optB88-vdW//rev-vdW-DF2 predicts that the reaction RhO(chd)* → Rh(chd)* + O* on Rh(211) (chd: 1,3-cyclohexadiene) (remark: this method puts whole depositions too far uphill) has a ΔE_r (each adsorbed species calculated separately) of -0.38 eV.
rev-vdW-DF2 predicts that the reaction Si(CH3)2(N(C(CH3)(NCH3))(CH3))* → Si(CH3)(N(C(CH3)(NCH3))(CH3))* + CH3* on Ru(0001) (remark: not checked against measurements) has a ΔE_r (each adsorbed species calculated separately) of -0.52 eV.
RPBE//rev-vdW-DF2 predicts that the reaction Ti(NH2)I4* → TiI4* + NH2* on N/Ti-terminated TiN(100) (remark: this method puts whole depositions too far uphill; an adsorbed state has a lower form, perhaps behind a barrier) has a ΔE_r (each adsorbed species calculated separately) of 1.05 eV.
optB88-vdW//rev-vdW-DF2 predicts that WO2(CH3)Cl(ads) → WO2Cl(ads) + CH3(ads) on W(110) (remark: this method puts whole depositions too far uphill) has a ΔE_r (each adsorbed species calculated separately) of -0.35 eV.
rev-vdW-DF2//r2SCAN+rVV10 predicts that the reaction [C5HF6O2]* + MoCl5 → Cl* + [C5HF6O2]MoCl4 at a full inhibitor layer of hexafluoroacetylacetone (enol) (bound by Hhfac + NH2* → C5HO2F6* + NH3; 1.7 per nm²) on amorphous Si3N4 surface with 4.3 NH2 nm⁻² and 4.3 NH nm⁻² (1.16 nm² periodic slab model) (remark: not checked against measurements; its edge-sharing tetrahedra may be unusually reactive; one patch of a glass that a learned potential made; the slab has a lower form) has an energy of the adsorbed products relative to the separated reactants of -0.24 eV and a reaction energy between isolated reactants and isolated products of -0.20 eV.
optB88-vdW//r2SCAN+rVV10 predicts that the reaction OH* + PhPO3H2 → C6H6O3P* + H2O (PhPO3H2 = phenylphosphonic acid) on amorphous HfO2 with 6.7 OH per nm² (1.19 nm² cell) (remark: not checked against measurements; one patch of a glass that a learned potential made) has an energy of the adsorbed products relative to the separated reactants of -2.14 eV and an overall reaction energy, separated reactants to separated products (annealed surface) of -1.16 eV.
rev-vdW-DF2 predicts that CH3C(CH)OH* → CH3C(CH)O* + H* on Ir(211) (remark: not checked against measurements) has a ΔE_r (each adsorbed species calculated separately) of -0.61 eV.
optB88-vdW//r2SCAN+rVV10 gives the reaction [C2F3O2]* + Ru(EtCp)2 → EtCp* + [C2F3O2]Ru(EtCp) (Ru(EtCp)2 = bis(ethylcyclopentadienyl)ruthenium) at a full inhibitor layer of CF3COOH (bound by CF3COOH + OH* → C2O2F3* + H2O; 3.4 per nm²), less one molecule per cell, on amorphous SiO2 with 4.1 OH/nm² (1.45 nm² periodic slab model) (remark: not checked against measurements; one patch of a glass that a learned potential made; the separated products may be too high; the slab has a lower form) a reaction energy between isolated reactants and isolated products of 2.47 eV.
RPBE//r2SCAN+rVV10 gives the etch step (*Si)SiH2F → *SiF + SiH2(g) (SiH2 leaving) on Si(111) whose top-layer Si atoms each carry one H (in-plane supercell area: 1.15 nm2) (remark: r2SCAN+rVV10 missed its lab check on desorption; a structure isn't fully relaxed) a ΔE_rxn (to separated products) of 2.50 eV.
optB88-vdW//rev-vdW-DF2 predicts that H loss from adsorbed NH3 to give NH2* and H* on Mo(110) after preadsorption of 1.7 C5H5 per nm² (periodic surface cell of 1.75 square nanometres) (remark: not checked against measurements) has a ΔE_r (each adsorbed species calculated separately) of -0.90 eV.
r2SCAN+rVV10//rev-vdW-DF2 predicts that dissociation of adsorbed CH into adsorbed C and H atoms on the Co/Si-terminated CoSi(100) surface (remark: not checked against measurements; the surface itself rearranges; the slab's lower magnetic state isn't used) has a ΔE_r (each adsorbed species calculated separately) of 1.25 eV.
r2SCAN+rVV10//rev-vdW-DF2 gives the formation of Cu(acac)* and acac* from Cu(acac)2* on Cu(111) (acac: acetylacetonate) (remark: this method puts whole depositions too far uphill) a ΔE_r (each adsorbed species calculated separately) of -0.05 eV.
r2SCAN on r2SCAN+rVV10 geometries predicts that the reaction Si-O + NH3 → Si-NH2 + H-O of one molecule with one Si-O bond in methyl-terminated OSG (SiCOH) with Me/Si ≈ 0.67 (Si27C18O45H54 cell) (r(Si–O) = 1.63 Å, θ(Si–O–Si) = 138°, one bond selected for low E_product, attacked Si CN = 3 (O) + 1 (C), leaving O CN = 2 (Si)) (remark: the same calculation in r2SCAN+rVV10 missed its lab check on reaction energies; the glass is a bond-switching model) has a reaction energy relative to the gas-phase molecule and the pristine glass (negative = exothermic) of 0.26 eV.
RPBE//rev-vdW-DF2 predicts that the reaction Al(Me-amd)(C2H5)2* → Al(C2H5)2* + Me-amd* on Al-terminated θ-CuAl2(001) (Me-amd: N,N'-dimethylacetamidinate) (remark: this method puts whole depositions too far uphill) has a ΔE_r (each adsorbed species calculated separately) of -0.27 eV.
r2SCAN+rVV10 predicts that the reaction H* + H* → H2(g) (recombinative desorption) at facing atoms of two dimer rows (Si-H and Ge-H) on Si(001) 2×1 surface without co-adsorbates (2.36 nm² simulation cell) (remark: not checked against measurements; a bare dimer is flat rather than buckled in some state; a state with two lone dangling bonds may have a lower, spin-polarized form; its electronic state is in doubt) has a ΔE(ads. products), pre-desorption reaction energy of 1.84 eV.
RPBE//rev-vdW-DF2 predicts that the reaction cyclo[CH(SiCl3)CHCHCHCH]* → cyclo[CH(SiCl2)CHCHCHCH]* + Cl* on Si-terminated IrSi(011) (axes b < a < c) (remark: not checked against measurements) has a ΔE_r (each adsorbed species calculated separately) of -0.96 eV.
RPBE//rev-vdW-DF2 gives the reaction Ta(Cp)* → Ta(cyclo[CCHCHCHCH])* + H* on N-terminated ε-TaN(10-11) (remark: this method puts whole depositions too far uphill) a ΔE_r (each adsorbed species calculated separately) of -0.20 eV.
r2SCAN+rVV10//rev-vdW-DF2 predicts that CH3C(CH)N(ads) → CH3CN(ads) + CH(ads) on Ni(111) (remark: not checked against measurements) has a ΔE_r (each adsorbed species calculated separately) of 0.01 eV.
r2SCAN+rVV10//rev-vdW-DF2 gives the reaction cyclo[CH(SiCl)CHCHCHCH]* → (Cp)* + SiCl* on Si/Ti-terminated C54-TiSi2(131) (axes a < b < c) (remark: not checked against measurements) a ΔE_r (each adsorbed species calculated separately) of -1.09 eV.
optB88-vdW//rev-vdW-DF2 predicts that the surface reaction Ru(CH3CH(CH2)CH3)Cl(CO)3(ads) → RuCl(CO)3(ads) + CH3CH(CH2)CH3(ads) on Al-terminated RuAl(100) (remark: this method puts whole depositions too far uphill) has a ΔE_r (each adsorbed species calculated separately) of -0.72 eV.
r2SCAN+rVV10//rev-vdW-DF2 predicts that decomposition of adsorbed Rh(PF3)3 to adsorbed Rh(PF3)2 and adsorbed PF3 on Al/Rh-terminated RhAl(110) (remark: this method puts whole depositions too far uphill) has a ΔE_r (each adsorbed species calculated separately) of -0.80 eV.
r2SCAN+rVV10 gives the etch step *ReCl4 + *Cl → ReCl5(g) (the Re is an adatom, and takes Cl from the terrace) on Re(0001) with its terrace covered by 1.0 Cl per nm² (in-plane supercell area: 1.05 nm2) (remark: not checked against measurements; a structure isn't fully relaxed) a reaction energy to the adsorbed product in its lowest form found of 0.73 eV.
r2SCAN+rVV10 predicts that the reaction O-H* + Ru(C6H6)(chd) → O-Ru(C6H6)(chd·H)* (Ru(C6H6)(chd) = (benzene)(1,3-cyclohexadiene)ruthenium) on amorphous Al2O3 with 7.2 OH/nm² (1.11 nm² periodic slab model) (remark: not checked against measurements; one patch of a glass that a learned potential made; other bonds change too; the slab has a lower form) has an energy of the adsorbed products relative to the separated reactants of -0.91 eV.
optB88-vdW//r2SCAN+rVV10 gives the reaction MoOF4 → MoOF3* + F* on hydroxylated monoclinic ZrO2(-111), with 4.5 bridging OH per nm² (1.33 nm² cell) (remark: not checked against measurements) an energy of the adsorbed products relative to the separated reactants of -1.61 eV.